Calculated properties

Formula, System, Theory, Remark, Core-level Hf 4f7/2 binding-energy shift (relative to the substrate's own line) [eV], Final-state (screening) part of the Hf 4f7/2 shift (relative to the substrate's own line) [eV]
a-HfO2 (6.7 F/nm²), "surface Hf atom (bonded to 5 O and F, and to C of the adsorbate; 3.4 Å below the adsorbate-free surface's top heavy atom) beside intact adsorbed Ru(EtCp)2, coverage 0.84 per nm²", r²SCAN ΔSCF on r²SCAN+rVV10 geometries, "its lab check passed, but had no case like this; one small patch, and a learned potential made the glass; the surface is metastable, as it has a lower form; less sure, as electrons probably drifted into a level that the hole pulls down; less sure for a transition metal in a compound", 0.57, -0.04